DFT results

When Ga3AlN2Sb2 in R3m is calculated with r²SCAN (remark: doubtful), the density of states within about 0.2 eV of the Fermi energy is 0.234 states/eV per atom.